DFT results

r²SCAN+rVV10 predicts that the band of the Si-N stretch of NH2 bonded to Si (mixed with the motion of the slab's own bonds; one mode per cell) at the reacting site after the step N-HfCl3* + N2H4 → N-HfCl2(NHNH2)* + HCl (earlier: HfCl4 binds at N-H and loses Cl as HCl) on (0001)-oriented β-Si₃N₄ with 6.0 NH₂ and 6.0 NH surface species per nm² (1.5 nm² supercell) (remark: such values missed their lab check in r2SCAN+rVV10; the product may have lower forms) has a harmonic vibrational frequency of 895 1/cm and a harmonic vibrational frequency upon H-to-D isotopic substitution of 842 1/cm.

rev-vdW-DF2 predicts that the band of the Mo-Cl stretch of Cl bonded to Mo (one mode per cell) at the reacting site after the step Si-H* + MoOCl4 → Si-MoOCl3* + HCl on Si(100)-(2×1), with one H on each dimer atom (1.2 nm² cell) (remark: the product may have lower forms) has a harmonic vibrational frequency of 387 1/cm.

PBEsol predicts that the band of the skeletal bend at C bonded to three C and Ru (the 3rd highest in wavenumber of 4 such; 2 modes per cell) at the reacting site after the step O-H* + Ru(EtCp)(dmpd) → O-Ru(dmpd)* + EtCpH (dmpd = 2,4-dimethylpentadienyl) on α-cristobalite SiO₂(101) with a single-silanol density of 4.9 nm⁻² (1.6 nm² supercell) (remark: such values missed their lab check in r2SCAN+rVV10; the product may have lower forms) has an intensity-weighted band centre (harmonic) of 535 1/cm.

r²SCAN+rVV10 predicts that a gain peak (mostly the O-H stretch of weakly hydrogen-bonded OH bonded to two Al; the higher in wavenumber of 2 such) in the infrared difference spectrum (after less before, reacting groups only, field normal to the surface, 20 cm-1 line width) of the step O-H* + HfBr4 → O-HfBr3* + HBr on hydroxylated α-Al₂O₃(0001) with a bridging OH density of 15.3 nm⁻² (1.4 nm² supercell) (remark: such values missed their lab check in r2SCAN+rVV10; the product may have lower forms) has a harmonic vibrational frequency of 3715 1/cm.

PBEsol gives the band of the antisymmetric Mo-O stretch of O bonded to Hf and Mo (2 modes per cell) at the reacting site before the step O-MoO2Cl* + H2O → O-MoO2(OH)* + HCl (earlier: MoO2Cl2 binds at O-H and loses Cl as HCl) on hydroxylated m-HfO₂(1̄11) (2.3 terminal OH and 2.3 μ-OH per nm²) (1.3 nm² supercell) (remark: such values missed their lab check in r2SCAN+rVV10) an intensity-weighted band centre (harmonic) of 807 1/cm.

r²SCAN+rVV10 predicts that the band of the skeletal bend at CH bonded to two C and Ru (mixed with the bend of CH bonded to two C and Ru; skeletal bend at Ru bonded to 10 C; the higher in wavenumber of 2 such; one mode per cell) at the reacting site after the step RuCp2 → C10H9Ru* + H* (RuCp2 dissociates at a C-H bond of a ring) on O/Ir(111) at θ = 1/4 ML, fcc hollow sites, (2×2) (1.0 nm² supercell) (remark: such values missed their lab check in r2SCAN+rVV10; the product may have lower forms) has a harmonic vibrational frequency of 822 1/cm.

HSE06 at r²SCAN's lattice predicts that Ca on Ga's site next to interstitial Be in wurtzite GaN (space group P63mc) (charge +1, C1 but nearly Cs symmetry, local vibrational mode: the 2nd highest of 9 found about its light atoms) (remark: further local modes may be missing) has a harmonic frequency of 841 1/cm.

HSE06 at r²SCAN's lattice gives a complex of chlorine at the carbon position and an interstitial oxygen atom in 4H-SiC (space group P6₃mc) (4H polytype, charge 0, Cs symmetry, local vibrational mode: the only one found about its light atoms) a harmonic frequency of 1054 1/cm.

r2SCAN gives a complex of arsenic on the gallium site and boron at the gallium position in zinc-blende GaAs (charge +1, Cs symmetry, local vibrational mode: the 3rd highest of 3) a harmonic frequency of 489 1/cm, a vibrational wavenumber in the harmonic approximation using a cell with 64 sites and a single k point of 501 1/cm and a harmonic LVM frequency for ¹⁰B instead of ¹¹B at the defect B site of 511 1/cm.

HSE06 at r²SCAN's lattice predicts that a complex of silicon at the indium position and zinc at the gallium position in CuAu-I ordered InGaAs₂ (In and Ga in alternate (001) planes (the real alloy is mostly random), charge 0, C1 symmetry, local vibrational mode: the 2nd highest of 3) has a vibrational wavenumber in the harmonic approximation using a cell with 64 sites and a single k point of 363 1/cm.

rev-vdW-DF2 predicts that the band of the bend of CH bonded to two C and Ru (the 7th highest in wavenumber of 7 such; 6 modes per cell) at the reacting site after the step RuCp2 → Ru(C5H5)* + C5H5* on clean Ru(0001) (1.0 nm² supercell) (remark: such values missed their lab check in r2SCAN+rVV10; the product may have lower forms) has an intensity-weighted band centre (harmonic) of 760 1/cm.

PBEsol at r²SCAN's lattice predicts that a complex of phosphorus at the silicon position and phosphorus at the silicon position in HfSiO₄ (space group I4₁/amd) (charge 0, C1 symmetry, local vibrational mode: the only one) (remark: its lab check passed, but had no case like this; the structure may be metastable in r2SCAN; may lie within the host's longitudinal optical band) has a harmonic frequency of 1122 1/cm.

r2SCAN gives a complex of silicon at the hafnium position and tantalum at the hafnium position in hafnium zirconium oxide (HfZrO₄) (space group Pc) (polar orthorhombic phase, Hf and Zr in alternate (001) planes, charge +1, C1 symmetry, local vibrational mode: the highest of 3, mainly a stretch of O-Si) (remark: its lab check passed, but had no case like this) a harmonic frequency of 885 1/cm, an ω_harm (defect ²⁸Si → ³⁰Si) of 875 1/cm and a harmonic LVM frequency with one ¹⁶O located 1.64 Å from the defect Si replaced by ¹⁸O of 854 1/cm.

HSE06 at r²SCAN's lattice predicts that Hf on Y's site next to Si on Y's site in cubic Y2O3 (space group Ia-3) (charge -1, C1 symmetry, local vibrational mode: the 2nd highest of 2 found about its light atoms, mainly a stretch of O-Si) (remark: its lab check passed, but had no case like this) has a harmonic frequency of 714 1/cm.

HSE06 at r²SCAN's lattice gives C on O's site next to Ga on Zr's site in monoclinic ZrO2 (space group P21/c) (charge +1, at a 3-fold site of O, C1 symmetry, local vibrational mode: the highest of 2) (remark: its lab check passed, but had no case like this; the structure may be metastable in r2SCAN) a harmonic frequency of 1048 1/cm.

r²SCAN+rVV10 gives the band of the umbrella of CH3 bonded to Al (one mode per cell) at the reacting site before the step Cl* + AlMe2* → AlMe2Cl (earlier: AlMe2Cl monomer dissociates at its bond to Cl) on bare Rh(111) (1.0 nm² cell) (remark: such values missed their lab check in r2SCAN+rVV10) a harmonic vibrational frequency of 1183 1/cm and a harmonic vibrational frequency upon H-to-D isotopic substitution of 930 1/cm.

PBEsol predicts that the band of the antisymmetric N-C stretch of CH3 bonded to N (mixed with the skeletal bend at Ga bonded to N and three O; one mode per cell) at the reacting site after the step SiMe3(NMe2) → SiMe3* + NMe2* on bare β-Ga2O3(010) (1.4 nm² cell) (remark: such values missed their lab check in r2SCAN+rVV10; the product may have lower forms) has a harmonic vibrational frequency of 1024 1/cm.

PBEsol predicts that the band of the skeletal bend at CH bonded to two C and Ru (the lower in wavenumber of 2 such; 2 modes per cell) at the reacting site after the step RuCp2 → Ru(C5H5)* + C5H5* on clean W(110) (1.1 nm² supercell) (remark: such values missed their lab check in r2SCAN+rVV10; the product may have lower forms) has an intensity-weighted band centre (harmonic) of 569 1/cm.

r2SCAN gives B on Be's site next to interstitial H in wurtzite BeO (space group P63mc) (charge 0, Cs symmetry, local vibrational mode: the 3rd highest of 3, a bend or wag of H across its bond to B) a harmonic frequency of 1674 1/cm, a harmonic frequency with the defect's H replaced by D of 1220 1/cm and a harmonic LVM frequency with one ¹⁶O located 1.51 Å from the defect B replaced by ¹⁸O of 1671 1/cm.

rev-vdW-DF2 predicts that the band of the rock of SiH2 bonded to N and O (one mode per cell) at the reacting site before the step O-SiH2(NEt2)* + H2O → O-SiH2(OH)* + HNEt2 (earlier: SiH2(NEt2)2 binds at O-H and loses NEt2 as HNEt2) on a-InGaZnO₄ (6.9 OH/nm²) (1.2 nm² supercell) (remark: such values missed their lab check in r2SCAN+rVV10; one small patch, and a learned potential made the glass) has a harmonic vibrational frequency of 681 1/cm.

r²SCAN+rVV10 predicts that the band of the wag of SiH2 bonded to C and Si (mixed with the Si-C stretch of CH3 bonded to Si; rock of CH3 bonded to Si; one mode per cell) at the reacting site after the step SiH3CH3(g) → SiH2CH3* + H* (at the two atoms of one dimer (bare Si and bare Si)) on clean Si₀.₅Ge₀.₅(001)(2×1) (2.5 nm² supercell) (remark: the product may have lower forms) has a harmonic vibrational frequency of 686 1/cm and a harmonic vibrational frequency upon H-to-D isotopic substitution of 509 1/cm.

HSE06 gives a complex of chlorine at the sulfur position and nitrogen at the sulfur position in 2H-MoS₂ (space group P6₃/mmc) (2H polytype, at the measured lattice, charge 0, C3v symmetry, local vibrational mode: the highest of 3, 2-fold degenerate) a harmonic frequency of 595 1/cm.

r2SCAN predicts that aluminum at the indium position in bixbyite In₂O₃ (charge +1, C2 symmetry, local vibrational mode: the highest of 2, mostly of atoms other than the defect's Al, in a phonon gap) (remark: its lab check passed, but had no case like this; may lie within the host's longitudinal optical band) has a harmonic frequency of 273 1/cm.

RPBE at r²SCAN's lattice gives a complex of copper at the zinc position and silicon at the zinc position in zincite (ZnO) (charge +1, C1 symmetry, local vibrational mode: the 3rd highest of 6) (remark: its lab check passed, but had no case like this) a harmonic frequency of 803 1/cm.

RPBE at r²SCAN's lattice gives a complex of indium at the zinc position and an interstitial hydrogen atom in zinc-blende ZnSe (charge 0, C3v symmetry, local vibrational mode: the highest of 2, mainly a stretch of In-H) a vibrational wavenumber in the harmonic approximation using a cell with 64 sites and a single k point of 1466 1/cm.

PBEsol at r²SCAN's lattice predicts that Se on P's site next to interstitial H in zinc-blende InP (space group F-43m) (charge 0, C3v symmetry, local vibrational mode: the highest of 2 found about its light atoms, mainly a stretch of In-H) (remark: rough, as the stretch pulls hard on its neighbours) has a vibrational wavenumber in the harmonic approximation using a cell with 64 sites and a single k point of 1260 1/cm.

PBEsol at r²SCAN's lattice gives N on O's site next to Si on La's site in hexagonal La2O3 (space group P-3m1) (charge +3, at a 4-fold site of O, C1 symmetry, local vibrational mode: the 2nd highest of 5) (remark: its lab check passed, but had no case like this) a harmonic frequency of 896 1/cm.

PBEsol at r²SCAN's lattice predicts that Zr on Al's site next to interstitial N in wurtzite AlN (space group P63mc) (charge -2, Cs symmetry, local vibrational mode: the 2nd highest of 3, mostly of atoms other than the defect's N) has a vibrational wavenumber in the harmonic approximation using a cell with 72 sites and a single k point of 992 1/cm.

r²SCAN+rVV10 gives the band of the rock of BH2 bonded to two Ge (mixed with the bend of GeH bonded to B and two Ge; one mode per cell) at the reacting site after the step BH3(g) → BH2* + H* (at the two atoms of one dimer (bare Ge and bare Ge)) on clean Ge(001)-2×1 (2.6 nm² cell) (remark: other bonds also changed, which the equation doesn't show; the product may have lower forms) a harmonic vibrational frequency of 584 1/cm and a harmonic vibrational frequency upon H-to-D isotopic substitution of 453 1/cm.

r²SCAN+rVV10 gives the band of the rock of CH3 bonded to Al (mixed with the rock of CH3 bonded to Al and Mo; the higher in wavenumber of 2 such; one mode per cell) at the reacting site after the step AlMe3 → AlMe2* + Me* on clean Mo(110) (1.1 nm² supercell) (remark: such values missed their lab check in r2SCAN+rVV10; the product may have lower forms) a harmonic vibrational frequency of 683 1/cm and a harmonic vibrational frequency upon H-to-D isotopic substitution of 535 1/cm.